Computed values

Formula & Symmetry & Case & Theory & Remark & Total-energy difference E − E_P3m1 [meV/atom] \\
\hline
2H-SiC & P63mc & started as wurtzite & r²SCAN & doubtful: it includes the strain energy of another functional's geometry & 2.94 \\